Computed values

V_O point defect at the 180° DW on (100) in o-HfO₂ (Pca2_1), tetragonal order parameter of equal sign on both sides, polar layers in registry, charge q = 0, defect at (0.25, 0.75, 0.25) referred to the nonpolar parent cell, O site (CN 3), 51 Å² of wall per defect by r2SCAN+rVV10 (remark: not checked against measurements) -> defect energy offset between the two domains, magnitude 0.001 eV
Al_Hf–V_O complex at the 180° (100) domain wall in orthorhombic Pca2_1 Hf₀.₅Zr₀.₅O₂, wall reversing the tetragonal pattern but preserving polar-layer alignment, cations ordered in alternating c planes, one defect pair per 51 Å² of wall, overall charge +1, nonpolar parent-cell positions (0, 0, 0) and (-0.25, -0.25, 0.25), oxygen site with 3-fold coordination by HSE06 on r2SCAN+rVV10 geometries (remark: not checked against measurements; uncorrected for its images' field, which can attract the wall) -> defect energy offset between the two domains, magnitude 0.022 eV